We ran SevenNet-0 (machine-learned potential) on an isolated sheet of GeS (remark: doubtful: it relaxed to a cell whose proportions differ from the given one's by over 8%) and found that its in-plane ⟨Y2D⟩ is 17.32 N/m.
We ran GGA-PBEsol on an isolated sheet of ZrSnP2Cl2 and found that its in-plane ⟨Y2D⟩ is 31.91 N/m.
We ran GGA-PBEsol on an isolated sheet of MoTe2 and found that its in-plane ⟨Y2D⟩ is 88.17 N/m.
When an isolated sheet of CdGeCl6 is calculated with MACE-MPA-0 (machine-learned potential), the in-plane ⟨Y2D⟩ is 15.31 N/m.